Simulation summary

formula & symmetry & system & functional & remark & result \\
\hline
Sr3Zn11 & Immm & Ta substituting for Sr (17-fold site), 16.7% Ta & DFT-r2SCAN & - & density of states within about 0.4 eV of the Fermi level 0.365 states/eV per atom \\
Nb8FeS9 & R3m & far pair & DFT-PBEsol & - & density of states within about 0.4 eV of the Fermi level 0.568 states/eV per atom; spin polarisation near the Fermi level -6.96 %; net spin moment of the cell 2.905 μB; largest spin moment on one atom 2.652 μB \\
BiSb₂GaTe₆ & P1 & As_Te (site 2 of 6), 1 in 18 & DFT (LDA) & doubtful: the cells may differ in a second way, such as a distortion that only some of them made, so their differences needn't come from the stated change & density of states within about 0.4 eV of the Fermi level 0.302 states/eV per atom \\
Au₃Ag₂Sn₂ & C2/m & In_Ag, 1 in 8 & DFT-r2SCAN & - & density of states within about 0.4 eV of the Fermi level 0.304 states/eV per atom \\
NiAgIn₄ & P4/mmm & Ni_In[0], 24-atom cell & DFT-HSE06 & - & density of states within about 0.4 eV of the Fermi level 0.370 states/eV per atom \\
iron monoaluminide & Pm-3m & Ga_Fe, 1 in 16 & DFT-PBEsol & - & density of states within about 0.4 eV of the Fermi level 1.041 states/eV per atom; spin polarisation near the Fermi level -49.66 %; net spin moment of the cell 8.351 μB; largest spin moment on one atom 1.278 μB \\
GeSi₄C₄Sn & Cm & C_Si[0] (4-fold site), 30-atom cell & rev-vdW-DF2 & doubtful: the cells may differ in a second way, such as a distortion that only some of them made, so their differences needn't come from the stated change & density of states within about 0.4 eV of the Fermi level 0.103 states/eV per atom \\
TiSnPt2Se8 & C2/m & neutral Se vacancy (site 4 of 4), 24-atom cell & DFT (LDA) & - & density of states within about 0.4 eV of the Fermi level 0.258 states/eV per atom \\
Hf5Ti5Ge6 & Amm2 & neutral Ge vacancy (site 3 of 4), 32-atom cell & HISS & - & density of states within about 0.4 eV of the Fermi level 0.446 states/eV per atom \\
Cs2IrFCl5 & I4mm & neutral F interstitial, 36-atom cell & BEEF-vdW & - & density of states within about 0.4 eV of the Fermi level 0.548 states/eV per atom; spin polarisation near the Fermi level -38.11 %; net spin moment of the cell 2.996 μB; largest spin moment on one atom 0.696 μB \\
molybdenum hemicarbide & P-31m & Co_Mo, 1 in 18 & DFT-PBEsol & - & density of states within about 0.4 eV of the Fermi level 0.652 states/eV per atom \\
ScTi7In2C4P2 & Cm & close pair & DFT-PBEsol & - & density of states within about 0.4 eV of the Fermi level 0.516 states/eV per atom; interaction energy of the pair (negative for attraction) 0.236 eV \\
YAuSi & P63mc & - & DFT-PBEsol & - & density of states within about 0.4 eV of the Fermi level 0.462 states/eV per atom \\
Ba₂Pd₆AlAs & R-3m & Ga_Al, 1 in 4 & WC & - & density of states within about 0.4 eV of the Fermi level 0.374 states/eV per atom \\
HfZrCN & P3m1 & O_N (site 1 of 3), 1 in 9 & r2SCAN+D3(BJ)-ATM & - & density of states within about 0.4 eV of the Fermi level 0.226 states/eV per atom \\
SrMg5Y4 & P4/mmm & Hf substituting for Y (next to 8 Mg and 6 Y), 1 in 16 & DFT-r2SCAN & - & density of states within about 0.4 eV of the Fermi level 0.922 states/eV per atom \\
CuSbF6 & P-31c & - & DFT (LDA) & - & density of states within about 0.4 eV of the Fermi level 0.604 states/eV per atom \\
scandium digermanide & C2/c & Zr_Sc, 1 in 10 & DFT-r2SCAN & - & density of states within about 0.4 eV of the Fermi level 0.360 states/eV per atom \\
TiMoCo₆ & P4/mmm & Mo_Ti[0], 32-atom cell & DFT-r2SCAN & - & density of states within about 0.4 eV of the Fermi level 0.806 states/eV per atom \\
HfPd₂In & P4/mmm & under +1.6% of biaxial strain in the (001) plane (on the ordered crystal's own axes) & DFT-r2SCAN & - & density of states within about 0.4 eV of the Fermi level 0.468 states/eV per atom \\
MgFe2 & Fd-3m & Pb substituting for Mg, 1 in 8 & HISS & - & density of states within about 0.4 eV of the Fermi level 0.333 states/eV per atom; spin polarisation near the Fermi level -38.64 %; net spin moment of the cell 42.18 μB; largest spin moment on one atom 2.934 μB \\
La2Rh5B4 & Fmmm & Co substituting for Rh (site 1 of 3), 1 in 15 & r2SCAN+rVV10 & - & density of states within about 0.4 eV of the Fermi level 0.337 states/eV per atom \\
CaVB4 & P6/mmm & Ti substituting for V, 1 in 4 & DFT-PBEsol & - & density of states within about 0.4 eV of the Fermi level 0.328 states/eV per atom \\
BaSrMgTaO₆ & F-43m & - & r2SCAN+SOC & - & density of states within about 0.4 eV of the Fermi level 0.673 states/eV per atom \\
SrNi₂Mg₃ & P6/mmm & - & BLYP & - & density of states within about 0.4 eV of the Fermi level 0.562 states/eV per atom \\
Sc₃Zr₅N₈ & R-3m & Va_Sc[0], 32-atom cell & HSEsol & - & density of states within about 0.4 eV of the Fermi level 0.180 states/eV per atom \\
Pt₅Ni₃Si₈ & Pm & - & DFT-PBEsol & - & density of states within about 0.4 eV of the Fermi level 0.264 states/eV per atom \\
1T-titanium(IV) telluride & P-3m1 & Ge_Ti, 25% Ge & rVV10 & - & density of states within about 0.4 eV of the Fermi level 0.574 states/eV per atom \\
Au₈Sn₂SiGeSb₄ & C2/m & - & DFT-HSE06 & - & density of states within about 0.4 eV of the Fermi level 0.374 states/eV per atom \\
LaY2Cu2Al7 & C2/m & - & SOGGA & - & density of states within about 0.4 eV of the Fermi level 0.412 states/eV per atom \\
HfMnIr₂ & Pmmm & - & MVS & - & density of states within about 0.4 eV of the Fermi level 0.268 states/eV per atom; largest spin moment on one atom 4.036 μB \\
ScGeSe & P4/nmm & - & DFT-HSE06 & doubtful & density of states within about 0.4 eV of the Fermi level 0.240 states/eV per atom \\